Computed values

When SbH3 adsorbed on α-cristobalite SiO2(101) with 4.9 single silanols per nm² (coverage 0.61 per nm², intact) is calculated with r2SCAN+rVV10, the shortest nonbonded distance from adsorbate Sb to surface O is 3.52 Å and the largest change in Sb-H bond length on adsorption is 0.005 Å.